Computed values

Formula; Symmetry; System; Theory; Result; observed
AlIr; No. 166; -; LDA; N(E) within ~0.4 eV of EF 0.513 states/eV per atom; -
ordered Al0.25In0.75N; No. 215; -; MACE-MPA-0 (machine-learned potential); bulk elastic modulus 133 GPa; -
α-Ga2O3; -; -; r²SCAN; "calculated largest energy gap near the Fermi level 3.019 eV; calculated E_LUMO − E_HOMO 3.019 eV"; band gap = 5.1 eV (α, corundum)
(111)-oriented L12 FeNi3 surface; -; 8.1 Å thick film; GGA-PBEsol; E_surf 2.37 J/m^2; -